{"compound": "MoHF4 adsorbed on the Mo(110) surface", "method": "rev-vdW-DF2", "remark": "some starts fell apart, so it may be short-lived", "nearest-neighbour distance from adsorbate Mo to surface Mo [Å]": 2.49, "nearest-neighbour F_ads–Mo_surf distance [Å]": 2.11, "nearest-neighbour H_ads–Mo_surf distance [Å]": 1.84, "largest Mo-F bond length inside the adsorbate [Å]": 2.09, "Mo–H bond length in the adsorbate [Å]": 1.88}
{"compound": "MoO(NH)(OH)Cl2 on Mo/N-terminated β-Mo2N(001)", "method": "rev-vdW-DF2", "nearest-neighbour distance from adsorbate Mo to surface Mo [Å]": 2.75, "nearest-neighbour Cl_ads–Mo_surf distance [Å]": 2.42, "nearest-neighbour N_ads–Mo_surf distance [Å]": 1.95, "nearest-neighbour O_ads–Mo_surf distance [Å]": 1.98, "largest Mo-Cl bond length inside the adsorbate [Å]": 2.65, "Mo–N bond length in the adsorbate [Å]": 1.94}
{"compound": "MoI on Si-terminated Mo3Si(110)", "method": "rev-vdW-DF2", "nearest-neighbour distance from adsorbate Mo to surface Mo [Å]": 2.43, "nearest-neighbour Mo_ads–Si_surf distance [Å]": 2.54, "Mo–I bond length in the adsorbate [Å]": 2.63}